aluminum nitride (AlN), vacancy–Zr defect pair (VAl–ZrAl), charge +1, spin 3/2, about Cs symmetry, nucleus: Al with 4 N at 1.87 to 1.88 Å, 1.87 Å from the atom with the most spin, mean of 2 alike by DD-PBE0 on HSE06 geometries (remark: the ground state is unsure; the isotropic part lacks core polarization) → a_iso(²⁷Al) -9.56 MHz, axial part b of the aluminum-27 hyperfine interaction (A∥ = A_iso + 2b) 0.40 MHz